Computed values

| formula | symmetry | functional | shear modulus G [GPa] | elastic modulus [GPa] | experiment |
|---|---|---|---|---|---|
| Ni7GeO12 | R3 | r2SCAN+U | 108 | 277 | - |
| Lu3HfN4 | Cmmm | r2SCAN | 169 | 401 | - |
| osmium tungsten telluride (OsW2Te4) | P-1 | r2SCAN+rVV10 | 30 | 76 | - |
| GeSi2N4 | Fd-3m | PBEsol | 219 | 521 | - |
| ordered BeSe0.5S0.5 | I-42d | r2SCAN | 63 | 153 | - |
| titanium niobium mercury boride (Ti2NbHgB4) | P-6m2 | PBEsol | 122 | 304 | - |
| Li5Mn3As4 | P-43m | r2SCAN | 30 | 75 | - |
| BiSb7O19 | Pc | r2SCAN | 82 | 204 | - |
| K2LiAsO4 | P21 | r2SCAN | 13 | 35 | - |
| rock-salt cesium hydride | - | r2SCAN | 7 | 16 | - |
| YB4 (yttrium tetraboride) | P4/mbm | r2SCAN | 149 | 351 | Young's modulus 350 GPa |
| gallium nitride (Ga7N6) | R3m | r2SCAN | 93 | 238 | - |